Computed values

B3LYP-D4/C-PCM gives the first transition state in the aqueous cleavage of the Si-O bond of SiF-O at a corner of the cage Si4O6, whose other corners bear H (a cluster model of SiO2) by HF (3 further explicit waters, etchant at 1 mol/L, associative path; at this point: Si-F forms and H transfer) a d(Si–O) for the bond to the leaving group of 1.647 Å, an imaginary frequency magnitude of 161 cm^-1, a length of the partially formed Si-F bond of 2.386 Å and an entering group–reaction centre–leaving group angle of 80 degrees.

r²SCAN gives an In atom (bonded to 6 O; 2.66 Å from the defect) at interstitial H (charge +1; as a hydroxyl; nearest metals Zn at 2.4 Å, In at 2.6 Å, In at 2.7 Å, In at 2.8 Å and In at 2.8 Å) in a-InGaZnO$_4$ obtained at a quenching rate of 3 K ps⁻¹ (remark: not checked against measurements; a learned potential made the glass; without the cell's charged background, about 0.2 eV higher per unit of positive charge; with the core hole its sign may differ) an initial-state In 1s binding energy relative to the average for indium in the defect-free film of 0.22 eV and a defect-induced initial-state shift in the In 1s binding energy of the same atom of 0.18 eV.

r²SCAN-D4/SMD//B3LYP-D4 with 12 explicit outer waters gives [NiF(H$_2$O)$_5$]+ + F- = [NiF$_2$(H$_2$O)$_4$] + H$_2$O (aqueous) (remark: the same calculation in ωB97M-V/SMD missed its lab check; the method's mean absolute error on like measurements is 1.9 log units) a log₁₀ K$_{bind}$ (25 °C) of -1.0.

r²SCAN gives H$_{i}$ in beta-trisilicon tetranitride (charge +1, C3 symmetry, local vibrational mode: the 2nd highest of 3, a bend or wag of H across its bond to N, 2-fold degenerate) a proportion of the vibrational mode's kinetic energy localised on the hydrogen of the defect of 0.93 and a modal KE fraction (N neighbour, 1.08 Å from defect H) of 0.04.

RPBE predicts that Al$_{i}$ in Al$_3$Ni (space group Pnma) (remark: the same calculation in r2SCAN missed its lab check on diffusion in compounds; its lowest form is Al on Ni's site plus Ni interstitial) has a migration energy along a of 0.65 eV, an activation energy for diffusion along a (formation + migration), stoichiometric crystal at 300 °C of 2.49 eV, a migration barrier along the a axis relative to the lowest metastable state on the path of 0.28 eV, an E$_m$ along b of 0.43 eV, an activation energy for diffusion along b (formation + migration), stoichiometric crystal at 300 °C of 2.28 eV and a migration energy along b, referenced to the lowest-energy metastable state on the migration path of 0.06 eV.

RPBE//r²SCAN+rVV10 predicts that the etch step *OH + *OH → *O + H2O(g) (H2O forming from OH and a neighbouring OH; once the site has reacted with 2 HCl) on a-HfO$_2$ surface, no adsorbates (1.19 nm² surface cell) (remark: not checked against measurements; one patch of a glass that a learned potential made; the initial surface may have a lower form) has a reaction energy to the separated products of 1.31 eV and an E$_{rxn}$ to the adsorbed product state of 0.85 eV.

HSE06 ΔSCF on r²SCAN geometries predicts that Al on Si's site next to Zn on Si's site in diamond cubic Si (space group Fd-3m) (charge -1, atom: Zn with 3 Si at 2.32 to 2.33 Å and 1 Al at 2.75 Å, part of the defect) (remark: such values missed their lab check, which had only other elements; one k-point can split like atoms by about 0.3 eV) has a Zn 2p binding energy minus that of zinc substituting for silicon in charge state -2 of 1.13 eV.

PBEsol predicts that diffusion of interstitial N in 4H-carborundum (path: the lowest for long-range travel within one plane, charge 0) (remark: not checked against measurements) has an activation barrier for hopping of 2.24 eV.

RPBE//rev-vdW-DF2 predicts that the reaction Zn(C2H5)* + H* → Zn* + C2H6* on Co(0001) (remark: this method puts whole depositions too far uphill) has an energy change of the surface reaction, each species adsorbed on its own of 0.04 eV.

ωB97M-V/SMD//B3LYP-D4 gives the intermediate in the aqueous cleavage of the Ge-Si bond of GeH(OH)2-SiH3 (a cluster model of SiGe) by water (3 further explicit waters, in pure water, direct path with no adduct; at this point: with the bond broken and a new group on the center) an IAO charge on the central Ge atom of 1.50 e and a charge of the departing Si atom in the intrinsic atomic orbital basis of -0.24 e.

ωB97M-V without VV10//ωB97X-D3(BJ) predicts that gaseous SiH3(nBu) (name: butylsilane) (remark: not checked against measurements) has an average static electronic dipole polarizability of 12.0 Å^3.

harmonic transition-state theory on optB88-vdW//rev-vdW-DF2 gives the reaction CHCCHCC* → CCCHCC* + H* on Al/Rh-terminated RhAl(110) (remark: the same calculation in rev-vdW-DF2 missed its lab check on barriers) a log10 of the rate constant of the forward reaction in s⁻¹ at 200 °C of 3.7, a log10 of the rate constant of the forward reaction in s⁻¹ at 300 °C of 5.4, a log10 of the rate constant of the forward reaction in s⁻¹ at 400 °C of 6.6 and a log10 of the reverse rate constant in s⁻¹ at 300 °C, per site at unit coverages of 6.3.

PBEsol on r²SCAN+rVV10 geometries predicts that the perovskite compound SrZrO$_3$ (0% biaxial strain in the (001) film plane, Pnma symmetry, axes of the pseudocubic cell with a ≤ b) (remark: this method missed its lab check) has a high-frequency dielectric constant along a of 4.67, a b-axis optical permittivity of 4.65 and an ε$_∞$ along c of 4.68.

PBE0-D3(BJ)//ωB97X-D3(BJ) predicts that gaseous Fe(CO)2⁻ (doublet, anion of: dicarbonyliron) (remark: the quartet is spin-contaminated, so the true gap may differ much; a ground state's spin is unsure) has a relative electronic energy of the quartet state (doublet = 0) of 0.05 eV.

r²SCAN gives H$_{i}$–V$_{O}$ in monoclinic zirconium(IV) oxide (space group P2$_1$/c) (charge state +1, at the O site coordinated by 3 Zr at 2.05–2.16 Å) (remark: such values missed their lab check; the H fills the vacancy) a defect-induced change in the 1s binding energy of one oxygen atom 2.4 Å from the center of the defect (initial-state model, relative to the perfect crystal) of 0.44 eV, a defect-induced change in the 1s binding energy of one oxygen atom 2.5 Å from the center of the defect (initial-state model, relative to the perfect crystal) of 0.33 eV, an initial-state O 1s BE shift vs. the perfect crystal (avg. of 2 atoms, 2.7 Å from defect center) of 0.24 eV, an initial-state O 1s BE shift vs. the perfect crystal (avg. of 2 atoms, 2.8 Å from defect center) of 0.25 eV, a defect-induced change in the 1s binding energy of one oxygen atom 2.9 Å from the center of the defect (initial-state model, relative to the perfect crystal) of 0.21 eV and an initial-state O 1s BE shift vs. the perfect crystal (avg. of 2 atoms, 3.0 Å from defect center) of 0.18 eV.

r²SCAN+rVV10//rev-vdW-DF2 gives the HCl/Ni(111) adsorption system (remark: the same calculation in rev-vdW-DF2 missed its lab check on binding energies) a ΔG$_{ads}$ (harmonic approximation, 200 °C, 10 Pa) of 0.59 eV, a ΔG$_{ads}$ (harmonic approximation, 300 °C, 10 Pa) of 0.77 eV and a ΔG$_{ads}$ (harmonic approximation, 400 °C, 10 Pa) of 0.94 eV.